According to dielectric-dependent r2SCAN hybrid on r2SCAN geometries, substitutional F on the C site at the Si core of the basal 90° Shockley partial dislocation in carborundum [P6₃mc] (4H polytype, Burgers vector 1/3⟨1-100⟩, line along ⟨11-20⟩, glide plane (0001), core structure: glide set, with the single-period reconstruction, one defect per 12.3 Å of line) (remark: the same calculation in r2SCAN missed its lab check in Si; the clean core has a lower form, which was corrected for) has a dislocation binding energy of the defect with charge +1, positive if attractive of 2.31 eV. According to HSE06 on r2SCAN geometries, Nb_Si at the 60° perfect dislocation in elemental silicon [Fd-3m] (Burgers vector 1/2⟨110⟩, line along ⟨110⟩, glide plane (111), core structure: glide set, with a 5/7 ring and its core atoms paired along the line, one defect per 15.4 Å of line) (remark: the same calculation in r2SCAN missed its lab check) has an E_b to the dislocation (E_b > 0 attractive), E_F − E_VBM = 0.23 eV of 1.96 eV and an E_b to the dislocation (E_b > 0 attractive), E_F − E_VBM = 0.73 eV of 1.70 eV.